At the HSE06//r2SCAN+rVV10 level, the removal of one surface atom as H2O(g) on reconstructed hydroxylated tetragonal SrTiO3(001), SrO-terminated, with OH bridging two Sr and lattice OH, after adsorbing 1.7 HCl per nm² (1.21 nm² cell) (remark: not checked against measurements; a rebuilt layer, which a real surface needn't reach; an upper bound) shows a removal energy of the most easily removed site found, with surface species providing any ligands of 0.74 eV.

According to r2SCAN+rVV10, the removal of one surface atom as NH3(g) on initially clean beta-Si3N4(10-10) after adsorption of 6.8 × 10¹⁴ HBr molecules/cm² (1.32 nm² cell) (remark: not checked against measurements; a rebuilt layer, which a real surface needn't reach; an upper bound) has a removal energy of the most easily removed site found, with surface species providing any ligands of 5.69 eV.